Computed values

beta-MnNi / DFT (PBEsol) / density of states within about 0.2 eV of the Fermi level 0.762 states/eV per atom / mean Fermi velocity 3.286 10⁵ m/s / spin polarisation near the Fermi level -65.40 % / largest spin moment on one atom 3.496 μB
HfTi3CP3 [R3m, No. 160], uniaxial strain ∥ [0001]: -4.5% / revPBE / density of states within about 0.2 eV of the Fermi level 0.525 states/eV per atom / energy relative to the unstrained cell 16.25 meV/atom / uniaxial stress, positive in tension -7.419 GPa
Cr2YKO6 [P-6m2, No. 187] / DFT (PBE) / density of states within about 0.2 eV of the Fermi level 0.431 states/eV per atom / spin polarisation near the Fermi level 70.26 % / largest spin moment on one atom 1.479 μB
Cu4LaLiGe4 [P4mm, No. 99] / DFT (PBE) / density of states within about 0.2 eV of the Fermi level 0.429 states/eV per atom
Ni3Pd3GeSi2 [Pm, No. 6], uniaxial strain ∥ [100]: +1.5% / DFT (PBEsol) / density of states within about 0.2 eV of the Fermi level 0.246 states/eV per atom / energy relative to the unstrained cell 1.150 meV/atom / uniaxial stress, positive in tension 1.810 GPa
ZrWTaC3 [P3m1], on the lattice of TiWTaC3 / MS2 / density of states within about 0.2 eV of the Fermi level 0.305 states/eV per atom
PdHfSi2 [Pmma, No. 51], same cell size and shape as HfNiSi2 / DFT (PBE) / density of states within about 0.2 eV of the Fermi level 0.471 states/eV per atom
In2SbF [P-6m2, No. 187], at 2 gigapascals / DFT-LDA (remark: doubtful) / density of states within about 0.2 eV of the Fermi level 0.440 states/eV per atom
SnZnNiCo [P4mm, No. 99], (001) in-plane biaxial strain of +1.2% / SCAN / density of states within about 0.2 eV of the Fermi level 0.470 states/eV per atom / spin polarisation near the Fermi level -19.93 % / largest spin moment on one atom 1.330 μB
Pd3PtGe2Si2 [Pm, No. 6], +2.25% [100]/[010] shear strain / DFT (PBEsol) / density of states within about 0.2 eV of the Fermi level 0.254 states/eV per atom / energy relative to the unstrained cell 1.995 meV/atom / shear stress 1.849 GPa
Pd4GeSi3 [R3, No. 146] / TPSS / density of states within about 0.2 eV of the Fermi level 0.302 states/eV per atom
RhO2 [Fm-3m, No. 225] / DFT (PBEsol) / density of states within about 0.2 eV of the Fermi level 0.463 states/eV per atom / mean Fermi velocity 4.607 10⁵ m/s / energy relative to the rutile structure 291.9 meV/atom